Computed values

PBEsol run on Sc6Sb2As3Te [C2/m], neutral Te_As (site 1 of 2), supercell size: 36 atoms finished: density of states within about 0.4 eV of the Fermi energy = 0.322 states/eV per atom
optB88-vdW run on Sc3RuCoGa4 [P3], neutral Co_i, supercell size: 27 atoms finished: density of states within about 0.4 eV of the Fermi energy = 0.554 states/eV per atom
OFR2 run on FeSi2 [P4/mmm], Al_Si, sublattice concentration 1/36 finished: density of states within about 0.4 eV of the Fermi energy = 0.381 states/eV per atom
r2SCAN run on τ-MnAl [P4/mmm], As substituting for Al, 1 in 16 finished: density of states within about 0.4 eV of the Fermi energy = 0.506 states/eV per atom, spin polarization P close to the Fermi level = -32.68 %, largest on-site spin moment = 2.877 μB
HSE06 run on Sc3Ge2 [R-3], Ti_Sc (13-fold site), sublattice concentration 1/18 finished: density of states within about 0.4 eV of the Fermi energy = 0.482 states/eV per atom
HSE06 run on Cu7GaSi2 [I4/mmm] finished: density of states within about 0.4 eV of the Fermi energy = 0.244 states/eV per atom
r2SCAN run on TiAs [P213], (001) surface, 5.0 Å film finished: density of states within about 0.4 eV of the Fermi energy = 0.613 states/eV per atom
HSE06+D3(BJ) run on Ta2Se [P4/nmm], Ga substituting for Ta (14-fold site), 1 in 16 finished: density of states within about 0.4 eV of the Fermi energy = 0.339 states/eV per atom
r2SCAN+D3(BJ)-ATM run on Sc2S [P6_3mc], N_S, sublattice concentration 1/8 (remark: doubtful: the average over energy may be far from the value at the Fermi level itself, and can even change the other way) finished: density of states within about 0.4 eV of the Fermi energy = 0.831 states/eV per atom
r2SCAN run on Ag12In6Sn [R-3], neutral In_Ag (10-fold site), supercell size: 38 atoms finished: density of states within about 0.4 eV of the Fermi energy = 0.277 states/eV per atom
r2SCAN run on PdAl2 [Fm-3m], Ti_Al, sublattice concentration 1/32 (remark: doubtful) finished: density of states within about 0.4 eV of the Fermi energy = 0.372 states/eV per atom
GFN1-xTB (tight binding) run on NbMoSe4 [Pmma] finished: density of states within about 0.4 eV of the Fermi energy = 0.627 states/eV per atom